DFT results

Calculations on hexagonal MoTaS4 (P-6m2, hexagonal) (biaxially strained by +1.5% in the (0001) plane, cell otherwise fixed) with rev-vdW-DF2 yield a DOS near EF (about ±0.2 eV) of 0.404 states/eV per atom.